ordered Hg0.5Zn0.5S [Pmn21] | optPBE-vdW (remark: without LO-TO splitting) | maximum zone-center phonon frequency (no LO-TO splitting) 299 cm-1
Mg2CaTe3 [Immm] | DFT (PBEsol) (remark: without LO-TO splitting) | maximum zone-center phonon frequency (no LO-TO splitting) 209 cm-1